Within r2SCAN+U, tetragonal Ba<sub>3</sub>Hf<sub>2</sub>O<sub>7</sub> (I4/mmm, tetragonal) is found to have an elongation of the equilibrium shape of 1, a flatness of the equilibrium shape of 1.79, a share of the equilibrium shape on its main form of face of 47 %, a mean surface energy of the equilibrium shape of 0.89 J/m², a formation energy of a 5 nm particle of -3.483 eV per atom and a sphericity of the equilibrium shape of 0.847.

Within r2SCAN, tetragonal GaSb<sub>3</sub>Zr<sub>2</sub> (P-4m2, tetragonal) is found to have an elongation of the equilibrium shape of 1, a flatness of the equilibrium shape of 1.32, a share of the equilibrium shape on its main form of face of 24 %, a mean surface energy of the equilibrium shape of 1.01 J/m², a formation energy of a 5 nm particle of -0.479 eV per atom and a sphericity of the equilibrium shape of 0.94.

Within r2SCAN+rVV10, orthorhombic Cu<sub>2</sub>GeSSe<sub>2</sub> (Imm2, orthorhombic) is found to have an elongation of the equilibrium shape of 1.1, a flatness of the equilibrium shape of 1.08, a share of the equilibrium shape on its main form of face of 48 %, a mean surface energy of the equilibrium shape of 0.48 J/m², a formation energy of a 5 nm particle of -0.226 eV per atom and a sphericity of the equilibrium shape of 0.88.

Within r2SCAN, BaSr2O3 (P-3m1) is found to have an elongation of the equilibrium shape of 1.01, a flatness of the equilibrium shape of 1, a share of the equilibrium shape on its main form of face of 100 %, a mean surface energy of the equilibrium shape of 0.516 J/m², a formation energy of a 5 nm particle of -2.795 eV per atom and a sphericity of the equilibrium shape of 0.81.

CrB-type tantalum monoboride was studied in r2SCAN, where its elongation of the equilibrium shape equals 1.07, its flatness of the equilibrium shape equals 1.03, its share of the equilibrium shape on its main form of face equals 41 %, its mean surface energy of the equilibrium shape equals 3.48 J/m², its formation energy of a 5 nm particle equals -0.576 eV per atom and its sphericity of the equilibrium shape equals 0.95.

tetragonal Ag<sub>8</sub>Ga<sub>4</sub>Sr (I4/mmm, tetragonal) was studied in r2SCAN+rVV10, where its elongation of the equilibrium shape equals 1, its flatness of the equilibrium shape equals 1.094, its share of the equilibrium shape on its main form of face equals 33 %, its mean surface energy of the equilibrium shape equals 1.10 J/m², its formation energy of a 5 nm particle equals 0.014 eV per atom and its sphericity of the equilibrium shape equals 0.97.

monoclinic Ba<sub>2</sub>BiO<sub>6</sub>Ta (C2/m, monoclinic) was studied in r2SCAN, where its elongation of the equilibrium shape equals 1.15, its flatness of the equilibrium shape equals 1.187, its share of the equilibrium shape on its main form of face equals 44 %, its mean surface energy of the equilibrium shape equals 0.64 J/m², its formation energy of a 5 nm particle equals -2.685 eV per atom and its sphericity of the equilibrium shape equals 0.89.

Within r2SCAN+rVV10, tetragonal cobalt distannide (I4/mcm, tetragonal) is found to have an elongation of the equilibrium shape of 1, a flatness of the equilibrium shape of 1.04, a mean surface energy of the equilibrium shape of 1.00 J/m² and a formation energy of a 5 nm particle of 0.196 eV per atom.

Within r2SCAN, SrEr2O4 (Pnma) is found to have an elongation of the equilibrium shape of 1.06, a flatness of the equilibrium shape of 1.14, a share of the equilibrium shape on its main form of face of 26 %, a mean surface energy of the equilibrium shape of 1.31 J/m², a formation energy of a 5 nm particle of -3.557 eV per atom and a sphericity of the equilibrium shape of 0.937.

KLuTe2 (R-3m) was studied in r2SCAN+rVV10, where its elongation of the equilibrium shape equals 1.01, its flatness of the equilibrium shape equals 1, its share of the equilibrium shape on its main form of face equals 83 %, its mean surface energy of the equilibrium shape equals 0.423 J/m², its formation energy of a 5 nm particle equals -1.448 eV per atom and its sphericity of the equilibrium shape equals 0.84.

monoclinic ordered Rb<sub>0.5</sub>Li<sub>0.5</sub>NdMo<sub>2</sub>O<sub>8</sub> (C2/c, monoclinic) was studied in r2SCAN, where its elongation of the equilibrium shape equals 1.43, its flatness of the equilibrium shape equals 1.3, its share of the equilibrium shape on its main form of face equals 37 %, its mean surface energy of the equilibrium shape equals 0.51 J/m², its formation energy of a 5 nm particle equals -2.550 eV per atom and its sphericity of the equilibrium shape equals 0.876.

monoclinic Bi<sub>5</sub>Cu<sub>4</sub>S<sub>10</sub> (C2/m, monoclinic) was studied in r2SCAN+rVV10, where its elongation of the equilibrium shape equals 1.06, its flatness of the equilibrium shape equals 1.23, its share of the equilibrium shape on its main form of face equals 29 %, its mean surface energy of the equilibrium shape equals 0.503 J/m², its formation energy of a 5 nm particle equals -0.292 eV per atom and its sphericity of the equilibrium shape equals 0.91.